crystal  space group  case  functional  on-site force constant of V along the softest direction [eV/Å²]  on-site force constant of V along the intermediate principal axis [eV/Å²]  largest eigenvalue of the on-site force-constant matrix of V [eV/Å²]
ZnInGaO4  R3m  vanadium replacing Zn, ordered model, charge +3  r2SCAN meta-GGA  34.2  48.1  48.1